First-principles data

the interface in the body-centred cubic Mo(110)/CsCl-type RhAl(110) stack (stacking listed from the bottom, 4:2 coincidence supercell, up to 2.9% strain, close-packed rows aligned) was studied in LAK + Landauer transport (remark: the same calculation in r2SCAN missed its lab check on sharp joins of pure metals; an idealized interface), where its specific resistance equals 4.41 fΩ m², its mean reflection coefficient for electrons arriving from the bottom Mo layer equals 86.4 %, its mean interface reflection probability for electrons from the upper RhAl equals 57.4 % and its Landauer–Büttiker conductance per unit area equals 0.1630 ×10¹⁵ S/m². Within RPBE//rev-vdW-DF2, the reaction Si(CH3)(N(CH3)2)* → SiN(CH3)2* + CH3* on Mo(110) is found to have an E_a from the adsorbed reactant of 0.82 eV. Within optB88-vdW//rev-vdW-DF2, the reaction MoBr2* + H* → MoBr* + HBr* on Mo/N-terminated β-Mo2N(001) (remark: this method puts whole depositions too far uphill) is found to have a reaction energy at infinite separation of the adsorbed species of 2.30 eV. Within ωB97M-V//r²SCAN+rVV10, a full inhibitor layer of (dimethylamino)trimethylsilane (bound by SiMe3(NMe2) + H* → SiC3H9* + C2H7N) on Ge(100)-(2×1):H with one H per dimer atom (inhibitor coverage 3.1 nm⁻² (molecules), 1.28 nm² cell) (remark: r2SCAN+rVV10 missed its lab check on layers' densities and losses; the full layer is unfavourable at 200 °C and 100 Pa; this layer may not form) is found to have a mean energy of reaction per molecule of 0.04 eV and a reaction energy for re-adsorption of the most weakly bound molecule of 0.32 eV. Within DFT (r2SCAN), Fe_Al at the (11-20) prismatic stacking fault in AlN (space group P6₃mc) (R = 1/2[1-101], q = 0) is found to have a Q_Bader(Fe), site nearest the fault plane of 1.50 e, a shortest interatomic distance from Fe at the site adjacent to the fault plane (closest site) of 1.93 Å, an iron Bader net charge away from the fault (bulk-like site) of 1.53 e, a d_NN(Fe) far from the fault of 1.956 Å and a defect relaxation volume away from the fault, in the bulk-like region of 2.6 Å^3. sphalerite-type Al₀.₇₅Sc₀.₂₅N with Ga occupying 25% of the cation sublattice (relaxed lattice parameters and positions (zero stress), one Al₂₄Sc₁₂Ga₁₂N₄₈ SQS, no configurational averaging) was studied in DFT (r2SCAN) (remark: not checked against measurements), where its ΔE vs. wurtzite (B4) equals 83.6 meV per formula unit. An O atom (bonded to 2 In and 1 Zn; to 3 In and 1 Zn without the defect; 3.81 Å from the defect) at interstitial H (charge +1; as a hydroxyl; nearest metals In at 2.5 Å, In at 2.6 Å, In at 2.7 Å, Zn at 2.9 Å and Ga at 3.2 Å) in InGaZnO₄ in a low-density amorphous state at 4.75 g/cm³ was studied in LAK on r²SCAN geometries (remark: such values missed their lab check; a learned potential made the glass), where its C_Q(¹⁷O) equals 4.05 MHz. the RuH₂(PF₃)₄ → SiH₄ → H₂ thermal ALD cycle for RuSi on the Ru/Si-terminated RuSi(110) substrate (CsCl structure type) (doses: 10 Pa for 2 s then 100 Pa for 10 s then 100 Pa for 10 s, with 5 s purges) was studied in a mean-field microkinetic model on r²SCAN+rVV10//rev-vdW-DF2 (worse than guessing on published processes) (remark: this model missed its lab check; growth from the precursor alone may be false; self-limited growth, off the film's composition; the precursor alone deposits more if its residues can form a compound; growth that counts as self-limited may still rise with the dose), where its net areal density of Ru atoms added per cycle at 400 °C equals 6.9 atoms/nm² and its net areal density of Si atoms added per cycle at 400 °C equals 10 atoms/nm². SiH₂I₂(ads) → SiHI₂(ads) + H(ads) on Si-terminated tetragonal MoSi₂(112) was studied in optB88-vdW//rev-vdW-DF2 (remark: not checked against measurements), where its reaction energy at infinite separation of the adsorbed species equals -1.23 eV. the gas-phase dissociation InMe2(O2CH) → InMe2 + O2CH was studied in ωB97M-V//ωB97X-D3(BJ) (remark: not checked against measurements), where its bond dissociation energy (BDE) at 0 K equals 4.74 eV. Within HSE06 on r²SCAN geometries, an O atom (bonded to 3 Ga; 3.68 Å from the defect) at interstitial H (charge -1; as a hydroxyl; nearest metals Ga at 2.4 Å, Ga at 2.6 Å, Ga at 2.6 Å, Ga at 2.8 Å and Zn at 2.8 Å) in amorphous Ga-Zn-O with Ga:Zn = 5:1 (remark: such values missed their lab check; a learned potential made the glass; it may ionize in a larger cell; metals trap two of the electrons, and in HSE06 such forms are almost never as stable as charge +1; includes a lasting rearrangement of the glass) is found to have a C_Q(¹⁷O) of 6.25 MHz. Within r²SCAN on r²SCAN+rVV10 geometries, a surface Si atom (bonded to 3 O, and to O of the adsorbate; 1.9 Å below the adsorbate-free surface's top heavy atom) beside reacted H2O2 (split into OH (on Si) and CH4O (with CH3 from the slab, with no bond to the surface)) on amorphous SiO₂ surface with Si-CH₃ species at an areal density of 4.1 nm⁻² (adsorbate coverage of 0.69 per nm²) (remark: one small patch, and a learned potential made the glass; other products may be lower) is found to have a ground-state QTAIM charge of Si of 3.23 e and a Bader charge of Si with the core hole (hole charge included) of 3.49 e. Within r²SCAN on r²SCAN+rVV10 geometries, a Cl atom (in Cl3Ti; bonded to Ti, and to 2 Hf of the surface) of reacted TiCl4 (split into Cl3Ti (on Hf and O) and Cl (on Hf)) on pristine monoclinic HfO₂(001) (adsorbate coverage of 0.95 per nm²) (remark: the surface is metastable, as it has a lower form; other products may be lower) is found to have a ground-state QTAIM charge of Cl of -0.70 e, a Bader charge of Cl with the core hole (hole charge included) of 0.01 e and a Bader electrons gained by the adsorbate upon core-hole creation (overestimates the charge transfer) of 0.21. The reaction Si2H6(g) → Si2H5* + H* (dissociative adsorption) at two bonded surface atoms (bare Ge and bare Ge) on H-covered Si(110) surface, apart from the reacting sites (A = 1.25 nm² per surface cell) was studied in rev-vdW-DF2//r²SCAN+rVV10 (remark: not checked against measurements), where its energy of adsorption before reaction, with negative values for bound states equals -0.39 eV and its reaction energy relative to the separated reactants equals -1.50 eV. the reaction 3/2 [RhCl3]2(g) + 17/6 Si3H8(g) → Rh3Si4(s) + 9/2 SiCl2(g) + 34/3 H2(g) was studied in RPBE//rev-vdW-DF2 (remark: this method missed its lab check, putting depositions too far uphill), where its ΔE_elec of reaction equals -10.55 eV, its Gibbs free energy of reaction at 200 °C and 1 bar partial pressure of each gas equals -17.19 eV, its Gibbs free energy of reaction at 300 °C and 1 bar partial pressure of each gas equals -18.42 eV and its Gibbs free energy of reaction at 400 °C and 1 bar partial pressure of each gas equals -19.66 eV. Within DFT (r2SCAN), an ordered alloy with O substituting for 1 of 16 Si atoms in Si (space group Fd-3m) (neutral Imm2 Si₁₅O cell, uniaxial tension along [111], other stress components relaxed) (remark: not checked against measurements; the cell distorts with no load, and only one orientation of that was followed; earlier instabilities weren't tested) is found to have an ideal tensile strength (ITS, first local maximum in true stress) of 17.5 GPa, an engineering strain at the peak of the tensile stress–strain curve of 17.5 % and a relative change in ideal tensile strength (ITS) compared with the undoped material of -18.2 %.